First-principles data

Q: What does r2SCAN+rVV10 give for the band of the Hf-N stretch of NH bonded to Hf and Si (mixed with the skeletal bend at Si bonded to N and three Si; one mode per cell) at the reacting site after the step N-H* + HfCl4 → N-HfCl3* + HCl on Si(100)-(2×1):H,NH2 (one of each per dimer, NH2 at the same end of every dimer in a row) (slab model with a cell area of 1.2 nm²) (remark: not checked against measurements; this method's intensities are noisy on Si and Ge, and weak ones by twofold or more; the product may have lower forms)?
A: The infrared intensity per cell for polarization perpendicular to the surface is 0.1 km/mol.

Q: What does r2SCAN+rVV10 give for the band of the O-H stretch of hydrogen-bonded OH bonded to Si (one mode per cell) at the reacting site after the step O-HfCl3* + NH3 → O-HfCl2(NH2)* + HCl (earlier: HfCl4 binds at O-H and loses Cl as HCl) on OH-terminated α-cristobalite SiO2(101) with 4.9 single Si-OH groups per nm² (slab model with a cell area of 1.6 nm²) (remark: not checked against measurements; the product may have lower forms)?
A: The infrared intensity per cell for polarization perpendicular to the surface is 310 km/mol.